First-principles data

r²SCAN predicts that orthorhombic NiGe (Pnma) (-3% biaxial strain in the (001) plane) has a lowest q = 0 optical phonon frequency ν_opt (minus sign if imaginary) of 105.4 cm-1.
PBEsol gives KNbO3 (P4mm) (-1.5% uniaxial strain along [001]) a lowest q = 0 optical phonon frequency ν_opt (minus sign if imaginary) of -152.0 cm-1.
PET-OMat-S (machine-learned potential) predicts that CsCl-type RhAl (biaxially strained by +1% in the (111) plane) has a lowest q = 0 optical phonon frequency ν_opt (minus sign if imaginary) of 255.7 cm-1.
PBEsol gives NbMoSi (P-62m) a lowest q = 0 optical phonon frequency ν_opt (minus sign if imaginary) of 125.7 cm-1, a ρ_ab (phonon-limited, 300 K) of 92.28 uOhm cm, an e-ph resistivity at room temperature (I ∥ c) of 41.03 uOhm cm, an electron-phonon interaction constant lambda of 0.321 and a mean free path of electrons at room temperature of 4.479 nm.
r²SCAN predicts that Ga3Al2N3P2 (R3m) has a lowest q = 0 optical phonon frequency ν_opt (minus sign if imaginary) of 67.11 cm-1.
r²SCAN+D3(BJ)-ATM predicts that CsRbGeBr4 (I4mm) (+1% biaxial strain in the (110) plane) has a lowest q = 0 optical phonon frequency ν_opt (minus sign if imaginary) of -52.98 cm-1, a mean high-frequency relative permittivity of 4.661 and a directionally averaged long-wavelength refractive index of 2.159.
GFN1-xTB (tight binding) gives Al3PAs2 (I-4m2) a lowest q = 0 optical phonon frequency ν_opt (minus sign if imaginary) of 62.26 cm-1.
PBEsol gives Ba2ZrTaO6 (P4/mmm) a lowest q = 0 optical phonon frequency ν_opt (minus sign if imaginary) of 82.17 cm-1, a ρ_ab (phonon-limited, 300 K) of 18.20 uOhm cm, an e-ph resistivity at room temperature (I ∥ c) of 17.74 uOhm cm, an electron-phonon interaction constant lambda of 0.221 and a mean free path of electrons at room temperature of 12.65 nm.
rev-vdW-DF2 gives P2S (P21/m) a lowest q = 0 optical phonon frequency ν_opt (minus sign if imaginary) of 117.0 cm-1.
r²SCAN gives ScTe (P6_3/mmc) ((0001) in-plane biaxial strain of +1.6%, no out-of-plane cell relaxation) a lowest q = 0 optical phonon frequency ν_opt (minus sign if imaginary) of 71.42 cm-1.
PBEsol predicts that ScAg2Ga2 (I4/mmm) has a lowest q = 0 optical phonon frequency ν_opt (minus sign if imaginary) of 88.63 cm-1.
MACE-MPA-0 (machine-learned potential) predicts that KBaSc2O6 (P4/mmm) has a lowest q = 0 optical phonon frequency ν_opt (minus sign if imaginary) of 89.26 cm-1.
PET-MAD-S 1.6 (machine-learned potential) gives C15 TiCo2 ((110) in-plane biaxial strain of +3%, no out-of-plane cell relaxation) a lowest q = 0 optical phonon frequency ν_opt (minus sign if imaginary) of -32.59 cm-1.
r²SCAN+D4 predicts that BaSiO3 (R-3m) ([1-100] axis strained uniaxially by -3%) has a lowest q = 0 optical phonon frequency ν_opt (minus sign if imaginary) of 114.3 cm-1, a mean high-frequency relative permittivity of 3.680 and a directionally averaged long-wavelength refractive index of 1.918. As measured, unstrained BaSiO3 (P212121) has a refractive index of 1.67.
rev-vdW-DF2 gives Rb5CuSbAs (R3m) a lowest q = 0 optical phonon frequency ν_opt (minus sign if imaginary) of 36.66 cm-1.
PBEsol predicts that Nb2CSi (P63/mmc) has a lowest q = 0 optical phonon frequency ν_opt (minus sign if imaginary) of 111.7 cm-1.